[SOGGA] AlIr2Nb (space group Fm-3m): formation energy = -0.48 eV/atom
[rev-vdW-DF2] VMo3Se4Te4 (space group Pm): formation energy = -0.46 eV/atom
[MS1] Sc4ZrSe (space group C2/c) (remark: doubtful: it includes the strain energy of another functional's geometry): formation energy = -0.43 eV/atom
[MS-PBEl] Co6NiGe (space group P-6m2) (remark: doubtful: it includes the strain energy of another functional's geometry): formation energy = -0.07 eV/atom